Computed values

Q: What does GFN1-xTB (tight binding) give for WZ indium phosphide?
A: The transverse elastic wave velocity in the polycrystal is 2.378 km/s and the Debye temperature from elastic constants is 265.6 K.
As measured, InP (zincblende, F-43m) has a transverse speed of sound of 3.103 km/s (300 K, one of two shear modes) and a Debye temperature of 321 K (300 K).

Task: estimate the PBEsol result for AlInPAs [Pmm2, no. 25] (constrained to the InGaPAs lattice).
Answer: theoretical minimum direct band gap 1.033 eV

Task: estimate the HSE06@PBE result for ordered Ge₀.₁Si₀.₉ [I4̄, no. 82].
Answer: theoretical energy band gap 1.1 eV

Task: estimate the WC result for orthorhombic calcium titanate (ε_[001] = -1%, uniaxial).
Answer: theoretical energy band gap 2.4 eV
As measured, unstrained CaTiO3 (perovskite, Pnma) has a band gap of 3.5 eV (approximate).

Q: What does revPBE give for platinum?
A: The bulk elastic modulus is 240 GPa.
In the lab, it shows a bulk modulus of 276.4 GPa (300 K).

Task: estimate the PBE result for ScYTa2O8 [C2].
Answer: average volume per atom 12 Å^3/atom

Q: What does PBE give for lithium antimonate [R3̄, no. 148] (under biaxial strain of -1.5% in the (112̄0) plane)?
A: The energy relative to the unstrained structure is 2.385 meV per atom and the half-trace of the in-plane stress tensor (compression negative) is -1.971 GPa.

Q: What does PET-MAD-S 1.6 (machine-learned potential) give for PtZrGe [P4̄3m, no. 215]?
A: The G_Hill is 29.72 GPa, the E_Hill is 81.47 GPa, the Γ-point frequency of the computational cell's topmost phonon branch is 263.5 cm-1 and the relative energy vs. F4̄3m ordering is 403.4 meV per atom.